Computed values

Si/Ti-terminated Ti5Si3(0001) with adsorbed CH3F was studied in rev-vdW-DF2 (remark: the program warned about an electronic state), where its shortest F-Ti distance (adsorbate F, surface Ti) equals 2.21 Å, its max. C-H bond length (adsorbate) equals 1.10 Å and its C–F bond length in the adsorbate equals 1.44 Å.